We ran transition-state theory on HSE06-D3(BJ)//r²SCAN+rVV10 (no better than guessing on published processes) on the initial uptake of tricarbonyl(trimethylenemethane)ruthenium after the inhibitor butylphosphonic acid (100 Pa; a full layer wherever it stays) on a-WO3 (4.1 OH/nm², model of W native oxide) vs. a-SiO2 (4.1 OH/nm²) (partial pressure of the precursor: 10 Pa) (remark: r2SCAN+rVV10 missed its lab check on sticking probabilities; first steps on ideal surfaces, not a film's selectivity; one patch of a glass that a learned potential made; the limits are for a further step that takes 1 s or no time; the reference surface relaxed to a lower form; the slab has a lower form; this approach missed its lab check on selectivity; uptake on SiO2 may be too high; uptake on oxidised W is rough) and found that its lower limit of log10 of the uptake rate on oxidised W over that on SiO2 (150 °C) is 14.3, its lower limit of log10 of the uptake rate on oxidised W over that on SiO2 (250 °C) is 9.2, its lower limit of log10 of the uptake rate on oxidised W over that on SiO2 (350 °C) is 5.8, its upper limit of log10 of the uptake rate on oxidised W over that on SiO2 (150 °C) is 17.1, its upper limit of log10 of the uptake rate on oxidised W over that on SiO2 (250 °C) is 14.0 and its upper limit of log10 of the uptake rate on oxidised W over that on SiO2 (350 °C) is 11.8.